[hybrid DFT (HSE06)] o-hafnium oxide in Pca21, orthorhombic, La-for-Hf substitution neighboring a La-for-Hf substitution (La(Hf)–La(Hf)), charge -1, spin 1/2, about C1 symmetry, nucleus: O with 2 Hf at 1.99 to 2.13 Å, 1 O at 2.25 Å and 1 La at 2.58 Å, 2.25 Å from the atom with the most spin (remark: this charge is never the stable one; the defect's images may have set the spin's place; the electron may be partly the host's own): smallest-magnitude principal value of the ¹⁷O hyperfine tensor = 18.4 MHz, intermediate-magnitude principal value of the ¹⁷O hyperfine tensor = 20.0 MHz, largest-magnitude principal value of the ¹⁷O hyperfine tensor = -186 MHz, core-polarisation term of the isotropic ¹⁷O HFCC = 58.6 MHz
[hybrid DFT (HSE06)] alpha-alumina, Cu in an interstitial position neighboring a La-for-Al substitution (Cu(i)–La(Al)), charge 0, spin 1/2, about C1 symmetry, nucleus: O with 3 Al at 1.77 to 1.87 Å and 1 La at 2.18 Å, 2.38 Å from the atom with the most spin (remark: this charge is never the stable one): smallest-magnitude principal value of the ¹⁷O hyperfine tensor = -86.2 MHz, intermediate-magnitude principal value of the ¹⁷O hyperfine tensor = -86.8 MHz, largest-magnitude principal value of the ¹⁷O hyperfine tensor = -118 MHz, core-polarisation term of the isotropic ¹⁷O HFCC = 7.00 MHz